| compound | case | theory | remark | result |
|---|---|---|---|---|
| amorphous InGaZnO4 (a-InGaZnO4) | Zn atom (neighbours O at 1.86, 1.98 and 2.05 Å; nearest metal Ga at 2.76 Å; 1.9 Å from the defect) at an O vacancy (charge +1; the missing O was bonded to 2 Ga and 1 Zn; nearest metals Ga at 1.7 Å, Zn at 1.9 Å, In at 2.8 Å, Ga at 2.8 Å and In at 3.4 Å) | HSE06 on r2SCAN geometries | a learned potential made the glass; this form is never the stable one in HSE06 | atomic s spin population ρs in the PAW sphere 0.030 electrons; p spin population ρp inside the atom's PAW sphere 0.044 electrons; d-projected spin population within the atomic PAW sphere 0.020 electrons |
| amorphous indium zinc oxide with an atomic In:Zn ratio of 5:1 | O atom (neighbours In at 2.15 Å (which has 6 O), In at 2.18 Å (5 O), In at 2.20 Å (4 O), In at 2.56 Å (6 O); 3.33 Å from the defect) at an O vacancy (charge +1; the missing O was bonded to 3 In; nearest metals In at 2.1 Å, In at 2.5 Å, In at 2.6 Å, In at 3.1 Å and In at 3.3 Å) | HSE06 on r2SCAN geometries | a learned potential made the glass; it may ionize in a larger cell; this form is never the stable one in HSE06 | atomic s spin population ρs in the PAW sphere 0.009 electrons; p spin population ρp inside the atom's PAW sphere 0.050 electrons |
| amorphous indium gallium oxide with an atomic In:Ga ratio of 1:5 | In atom (neighbours O at 2.06, 2.12, 2.16, 2.17, 2.27 and 2.36 Å; nearest metal Ga at 3.06 Å; 4.3 Å from the defect) at an O vacancy holding one H (charge 0; as H on metal; the missing O was bonded to 1 In and 2 Ga; nearest metals Ga at 1.8 Å, In at 2.1 Å, Ga at 2.7 Å, Ga at 3.5 Å and Ga at 3.6 Å) | HSE06 on r2SCAN geometries | a learned potential made the glass; it may ionize in a larger cell; this form is never the stable one in HSE06 | atomic s spin population ρs in the PAW sphere 0.005 electrons; p spin population ρp inside the atom's PAW sphere 0.001 electrons; d-projected spin population within the atomic PAW sphere 0.000 electrons |
| non-crystalline In–Ga–Zn oxide with [In]:[Ga]:[Zn] = 2:1:3 | Ga atom (neighbours O at 1.85, 1.86 and 1.91 Å; nearest metal Zn at 3.07 Å; 1.67 Å from the defect) with the most spin in its sphere at an O vacancy (charge +1; the missing O was bonded to 1 Ga and 2 Zn; nearest metals Ga at 1.7 Å, Zn at 2.0 Å, Zn at 2.1 Å, Zn at 3.0 Å and Ga at 3.5 Å) | r²SCAN | a learned potential made the glass; this form is never the stable one in HSE06 | atomic s spin population ρs in the PAW sphere 0.103 electrons; p spin population ρp inside the atom's PAW sphere 0.107 electrons; d-projected spin population within the atomic PAW sphere 0.004 electrons |
| amorphous gallium zinc oxide with an atomic Ga:Zn ratio of 1:5 | O atom (neighbours Ga at 1.83 Å (which has 3 O), Zn at 1.99 Å (4 O), Zn at 2.17 Å (5 O), Zn at 2.29 Å (5 O); 2.86 Å from the defect) at an O vacancy (charge +1; the missing O was bonded to 1 Ga and 3 Zn; nearest metals Ga at 1.5 Å, Zn at 1.9 Å, Zn at 2.2 Å, Zn at 2.3 Å and Zn at 3.4 Å) | LAK on r2SCAN geometries | a learned potential made the glass; this form is never the stable one in HSE06 | atomic s spin population ρs in the PAW sphere 0.004 electrons; p spin population ρp inside the atom's PAW sphere 0.071 electrons |
| amorphous gallium zinc oxide with an atomic Ga:Zn ratio of 1:1 | O atom (neighbours Ga at 1.84 Å (which has 4 O), Ga at 1.84 Å (4 O), Zn at 2.03 Å (4 O); 2.49 Å from the defect) at interstitial H (charge 0; as H on metal; nearest metals Zn at 1.7 Å, Zn at 1.8 Å, Ga at 3.2 Å, Ga at 3.3 Å and Ga at 3.3 Å) | r²SCAN | a learned potential made the glass; the structure isn't a minimum in HSE06; this form is never the stable one in HSE06 | atomic s spin population ρs in the PAW sphere 0.004 electrons; p spin population ρp inside the atom's PAW sphere 0.061 electrons |
| non-crystalline In–Ga–Zn oxide with [In]:[Ga]:[Zn] = 3:2:1 | H atom (neighbours Ga at 1.57 Å (which has 3 O), Zn at 1.93 Å (4 O); nearest O at 2.43 and 2.63 Å) at an O vacancy holding one H (charge 0; as H on metal; the missing O was bonded to 1 Ga and 3 Zn; nearest metals Zn at 1.7 Å, Ga at 1.8 Å, Zn at 2.0 Å, In at 3.2 Å and Ga at 3.5 Å) | r²SCAN | a learned potential made the glass; this form is never the stable one in HSE06 | atomic s spin population ρs in the PAW sphere 0.001 electrons |
| amorphous In-Ga-Zn oxide (In:Ga:Zn = 2:1:2) | O atom (neighbours Ga at 1.86 Å (which has 4 O), Zn at 1.94 Å (3 O), Zn at 2.05 Å (4 O), Zn at 2.06 Å (4 O); 2.91 Å from the defect) at an O vacancy (charge +1; the missing O was bonded to 2 In and 2 Zn; nearest metals Zn at 1.8 Å, Zn at 1.9 Å, In at 2.2 Å, In at 2.6 Å and Ga at 3.3 Å) | HSE06 on r2SCAN geometries | a learned potential made the glass; it may ionize in a larger cell; this form is never the stable one in HSE06 | atomic s spin population ρs in the PAW sphere 0.007 electrons; p spin population ρp inside the atom's PAW sphere 0.043 electrons |
| amorphous In-Ga-Zn oxide (In:Ga:Zn = 3:1:2) | In atom (neighbours O at 2.12, 2.17, 2.18, 2.22, 2.29 and 2.56 Å; nearest metal Zn at 3.09 Å; 3.07 Å from the defect) at interstitial H (charge 0; as H on metal; nearest metals In at 2.4 Å, Zn at 2.7 Å, Zn at 2.8 Å, Zn at 3.0 Å and In at 3.1 Å) | LAK on r2SCAN geometries | a learned potential made the glass; the structure isn't a minimum in HSE06; this form is never the stable one in HSE06 | atomic s spin population ρs in the PAW sphere -0.001 electrons; p spin population ρp inside the atom's PAW sphere -0.001 electrons; d-projected spin population within the atomic PAW sphere 0.000 electrons |
| amorphous indium zinc oxide with an atomic In:Zn ratio of 1:3 | O atom (neighbours Zn at 1.86 Å (which has 4 O), Zn at 1.88 Å (3 O), Zn at 1.94 Å (4 O); 3.07 Å from the defect) at an O vacancy (charge +1; the missing O was bonded to 4 Zn; nearest metals Zn at 1.7 Å, Zn at 2.0 Å, Zn at 2.4 Å, Zn at 2.5 Å and Zn at 3.4 Å) | HSE06 on r2SCAN geometries | a learned potential made the glass; this form is never the stable one in HSE06 | atomic s spin population ρs in the PAW sphere 0.006 electrons; p spin population ρp inside the atom's PAW sphere 0.055 electrons |
| non-crystalline In–Ga–Zn oxide with [In]:[Ga]:[Zn] = 1:1:4 | O atom (neighbours Ga at 1.80 Å (which has 4 O), Zn at 1.88 Å (4 O), Zn at 1.96 Å (4 O); 2.3 Å from the defect) at interstitial H (charge 0; as H on metal; nearest metals Zn at 1.8 Å, Zn at 2.1 Å, Ga at 2.4 Å, Zn at 2.4 Å and Zn at 2.9 Å) | HSE06 on r2SCAN geometries | a learned potential made the glass; this form is never the stable one in HSE06 | atomic s spin population ρs in the PAW sphere 0.008 electrons; p spin population ρp inside the atom's PAW sphere 0.099 electrons |
| non-crystalline In–Ga–Zn oxide with [In]:[Ga]:[Zn] = 2:3:1 | O atom (neighbours In at 2.12 Å (which has 5 O), In at 2.22 Å (5 O), In at 2.24 Å (6 O), In at 2.36 Å (4 O); 3.19 Å from the defect) at an O vacancy (charge +1; the missing O was bonded to 1 In and 2 Ga; nearest metals Ga at 1.8 Å, In at 1.9 Å, Ga at 2.8 Å, Ga at 3.2 Å and Ga at 3.6 Å) | LAK on r2SCAN geometries | a learned potential made the glass; this form is never the stable one in HSE06 | atomic s spin population ρs in the PAW sphere 0.005 electrons; p spin population ρp inside the atom's PAW sphere 0.062 electrons |
| amorphous Ga2O3 (a-Ga2O3) | Ga atom (neighbours O at 1.87, 1.90, 1.97, 2.02 and 2.07 Å; nearest metal Ga at 2.96 Å; 4.14 Å from the defect) at an O vacancy (charge +1; the missing O was bonded to 3 Ga; nearest metals Ga at 1.7 Å, Ga at 2.0 Å, Ga at 2.3 Å, Ga at 3.1 Å and Ga at 3.2 Å) | r²SCAN | a learned potential made the glass; this form is never the stable one in HSE06 | atomic s spin population ρs in the PAW sphere 0.004 electrons; p spin population ρp inside the atom's PAW sphere 0.003 electrons; d-projected spin population within the atomic PAW sphere 0.001 electrons |
| amorphous In-Ga-Zn oxide (In:Ga:Zn = 1:2:1) | O atom (neighbours Ga at 1.86 Å (which has 3 O), Ga at 1.99 Å (6 O), In at 2.11 Å (6 O), In at 2.57 Å (5 O); 2.87 Å from the defect) at an O vacancy holding one H (charge 0; as H on metal; the missing O was bonded to 2 Ga and 1 Zn; nearest metals Ga at 1.6 Å, Zn at 2.1 Å, Ga at 2.3 Å, Ga at 3.1 Å and Zn at 3.1 Å) | LAK on r2SCAN geometries | a learned potential made the glass; this form is never the stable one in HSE06 | atomic s spin population ρs in the PAW sphere 0.005 electrons; p spin population ρp inside the atom's PAW sphere 0.060 electrons |
| non-crystalline In–Ga–Zn oxide with [In]:[Ga]:[Zn] = 1:3:2 | Ga atom (neighbours O at 1.80, 1.82 and 1.83 Å; H at 1.74 Å; nearest metal Ga at 3.05 Å; 1.74 Å from the defect) at an O vacancy holding one H (charge 0; as H on metal; the missing O was bonded to 3 Ga; nearest metals Ga at 1.9 Å, Ga at 1.9 Å, Ga at 2.0 Å, Ga at 3.3 Å and Ga at 3.3 Å) | LAK on r2SCAN geometries | a learned potential made the glass; it may ionize in a larger cell; this form is never the stable one in HSE06 | atomic s spin population ρs in the PAW sphere 0.010 electrons; p spin population ρp inside the atom's PAW sphere 0.014 electrons; d-projected spin population within the atomic PAW sphere 0.004 electrons |
| non-crystalline In–Ga–Zn oxide with [In]:[Ga]:[Zn] = 1:1:2 | O atom (neighbours In at 2.11 Å (which has 4 O), Zn at 2.18 Å (4 O), Zn at 2.23 Å (5 O), In at 2.28 Å (5 O); 2.64 Å from the defect) at an O vacancy (charge +1; the missing O was bonded to 2 In and 1 Ga; nearest metals Ga at 1.8 Å, In at 2.2 Å, In at 2.2 Å, Ga at 3.3 Å and Ga at 3.5 Å) | HSE06 on r2SCAN geometries | a learned potential made the glass; it may ionize in a larger cell; this form is never the stable one in HSE06 | atomic s spin population ρs in the PAW sphere 0.008 electrons; p spin population ρp inside the atom's PAW sphere 0.048 electrons |